First-principles data

crystal  symmetry  theory  result
AsBaBeFO4  Cc, No. 9  r²SCAN  number of electrons in occupied 5p states per Ba atom 5.9; occupied Ba 5p band center relative to the valence band maximum -9.81 eV; number of electrons in occupied 4s states per As atom 0.5; occupied As 4s band center relative to the valence band maximum -7.85 eV; number of electrons in occupied 4p states per As atom 1.2; occupied As 4p band center relative to the valence band maximum -4.27 eV
Ge2Ru3SiY3  P-62m, No. 189  r²SCAN  number of electrons in occupied 4d states per Y atom 2.2; DOS-weighted average of E − E_F over occupied Y 4d states -2.45 eV; number of electrons in occupied 4d states per Ru atom 7.4; DOS-weighted average of E − E_F over occupied Ru 4d states -2.05 eV; number of electrons in occupied 4s states per Ge atom 1.3; DOS-weighted average of E − E_F over occupied Ge 4s states -8.63 eV
NaCl-type SeSn  -  r²SCAN+rVV10  number of electrons in occupied 5s states per Sn atom 1.9; DOS-weighted average of E − E_F over occupied Sn 5s states -6.41 eV; number of electrons in occupied 5p states per Sn atom 1.8; number of electrons in occupied 4p states per Se atom 4.5; DOS-weighted average of E − E_F over occupied Se 4p states -3.68 eV
B6LaNi12  Cmc2_1, No. 36  r²SCAN  number of electrons in occupied 2p states per B atom 2.7; DOS-weighted average of E − E_F over occupied B 2p states -4.52 eV